Calculated properties

Compound  System  Functional  Remark  ¹⁷O quadrupolar coupling constant C_Q [MHz]
amorphous InGaZnO4 of low density (5.24 g/cm³)  O atom (bonded to 1 In, 2 Ga and 1 Zn at 1.83 to 2.29 Å), defect-free, quenched sample 3  HSE06 on r2SCAN geometries  such values missed their lab check; a learned potential made the glass  -3.59